First-principles data

Ti$_{3}$Ta (Pmm2) / DFT-r2SCAN / n(Ti 3d) per atom summed over filled states: 2.9 / centre of gravity of the occupied Ti 3d states with respect to the Fermi energy: -1.35 eV / n(Ta 5d) per atom summed over filled states: 4.2 / centre of gravity of the occupied Ta 5d states with respect to the Fermi energy: -1.83 eV
C$_{4}$H$_{20}$Cl$_{4}$CoN$_{2}$O$_{4}$ (P$\bar{1}$) / r2SCAN+U+rVV10 / n(N 2p) per atom summed over filled states: 3.9 / occupied N 2p band center relative to the valence band maximum: -7.86 eV / n(H 1s) per atom summed over filled states: 0.5 / occupied H 1s band center relative to the valence band maximum: -6.30 eV / n(Co 3d) per atom summed over filled states: 7.2 / occupied Co 3d band center relative to the valence band maximum: -2.20 eV
NaTl$_{2}$AsF$_{6}$ (Fm$\bar{3}$m) / DFT-r2SCAN / n(Tl 6s) per atom summed over filled states: 1.9 / occupied Tl 6s band center relative to the valence band maximum: -2.94 eV / n(Tl 6p) per atom summed over filled states: 0.4 / occupied Tl 6p band center relative to the valence band maximum: -3.87 eV / n(As 4s) per atom summed over filled states: 1.8 / occupied As 4s band center relative to the valence band maximum: -7.21 eV
Y$_{2}$MnNiAl$_{4}$ (Amm2) / DFT-r2SCAN / n(Al 3p) per atom summed over filled states: 2.3 / centre of gravity of the occupied Al 3p states with respect to the Fermi energy: -2.72 eV
CaMgS$_{2}$ (R$\bar{3}$m) / DFT-r2SCAN / n(S 3p) per atom summed over filled states: 5.4 / occupied S 3p band center relative to the valence band maximum: -1.77 eV
CeIrGe$_{3}$ (I4mm) / DFT-r2SCAN / n(Ce 5d) per atom summed over filled states: 2.1 / centre of gravity of the occupied Ce 5d states with respect to the Fermi energy: -3.30 eV / n(Ce 4f) per atom summed over filled states: 1.2 / centre of gravity of the occupied Ce 4f states with respect to the Fermi energy: -0.56 eV / n(Ir 5d) per atom summed over filled states: 8.1 / centre of gravity of the occupied Ir 5d states with respect to the Fermi energy: -3.51 eV
La$_{4}$FeO$_{8}$ (Cmmm) / r2SCAN+U / n(O 2p) per atom summed over filled states: 4.8 / occupied O 2p band center relative to the valence band maximum: -1.86 eV
Ca2Cu3Ga4 (Fmmm) / DFT-r2SCAN / n(Cu 3d) per atom summed over filled states: 9.7 / centre of gravity of the occupied Cu 3d states with respect to the Fermi energy: -3.37 eV / n(Ga 4s) per atom summed over filled states: 1.4 / centre of gravity of the occupied Ga 4s states with respect to the Fermi energy: -6.07 eV / n(Ga 4p) per atom summed over filled states: 2.5 / centre of gravity of the occupied Ga 4p states with respect to the Fermi energy: -2.98 eV
Cs2KSbCl6 (P21/c) / r2SCAN+rVV10 / n(Cs 5p) per atom summed over filled states: 6.0 / occupied Cs 5p band center relative to the valence band maximum: -7.02 eV / n(K 3p) per atom summed over filled states: 6.0 / occupied K 3p band center relative to the valence band maximum: -12.16 eV / n(Sb 5s) per atom summed over filled states: 2.0 / occupied Sb 5s band center relative to the valence band maximum: -6.86 eV
HfCuAgZn (F-43m) / DFT-r2SCAN / n(Hf 5d) per atom summed over filled states: 3.6 / centre of gravity of the occupied Hf 5d states with respect to the Fermi energy: -2.35 eV / n(Cu 3d) per atom summed over filled states: 9.7 / centre of gravity of the occupied Cu 3d states with respect to the Fermi energy: -3.28 eV / n(Ag 4d) per atom summed over filled states: 9.7 / centre of gravity of the occupied Ag 4d states with respect to the Fermi energy: -5.79 eV
Ti$_{8}$PdZn$_{3}$ (P4/mmm) / DFT-r2SCAN / n(Ti 3d) per atom summed over filled states: 3.0 / centre of gravity of the occupied Ti 3d states with respect to the Fermi energy: -1.38 eV / n(Pd 4d) per atom summed over filled states: 9.2 / centre of gravity of the occupied Pd 4d states with respect to the Fermi energy: -4.04 eV / n(Zn 3d) per atom summed over filled states: 9.9 / centre of gravity of the occupied Zn 3d states with respect to the Fermi energy: -7.29 eV
Ba$_{2}$IrPtGe (P4/nmm) / DFT-r2SCAN / n(Ge 4s) per atom summed over filled states: 1.6 / centre of gravity of the occupied Ge 4s states with respect to the Fermi energy: -9.07 eV / n(Ge 4p) per atom summed over filled states: 3.2 / centre of gravity of the occupied Ge 4p states with respect to the Fermi energy: -3.45 eV
MnPd$_{5}$Au$_{2}$ (I4/mmm) / DFT-r2SCAN / n(Mn 3d) per atom summed over filled states: 5.4 / centre of gravity of the occupied Mn 3d states with respect to the Fermi energy: -3.22 eV / n(Pd 4d) per atom summed over filled states: 9.4 / centre of gravity of the occupied Pd 4d states with respect to the Fermi energy: -2.36 eV / n(Au 5d) per atom summed over filled states: 9.7 / centre of gravity of the occupied Au 5d states with respect to the Fermi energy: -4.32 eV
AgCoO3 (P-1) / r2SCAN+U / n(Ag 4d) per atom summed over filled states: 9.2 / occupied Ag 4d band center relative to the valence band maximum: -4.20 eV / n(Co 3d) per atom summed over filled states: 7.1 / occupied Co 3d band center relative to the valence band maximum: -2.47 eV / n(O 2p) per atom summed over filled states: 4.9 / occupied O 2p band center relative to the valence band maximum: -3.52 eV
TiV$_{2}$Au (P4$_{2}$/mmc) / DFT-r2SCAN / n(Ti 3d) per atom summed over filled states: 3.0 / centre of gravity of the occupied Ti 3d states with respect to the Fermi energy: -1.46 eV / n(V 3d) per atom summed over filled states: 4.0 / centre of gravity of the occupied V 3d states with respect to the Fermi energy: -1.35 eV / n(Au 5d) per atom summed over filled states: 9.4 / centre of gravity of the occupied Au 5d states with respect to the Fermi energy: -5.74 eV
Rh$_{2}$RuO$_{6}$ (P4$_{2}$/mnm) / DFT-r2SCAN / n(Rh 4d) per atom summed over filled states: 7.0 / centre of gravity of the occupied Rh 4d states with respect to the Fermi energy: -3.36 eV / n(Ru 4d) per atom summed over filled states: 5.8 / centre of gravity of the occupied Ru 4d states with respect to the Fermi energy: -3.69 eV / n(O 2p) per atom summed over filled states: 4.8 / centre of gravity of the occupied O 2p states with respect to the Fermi energy: -4.71 eV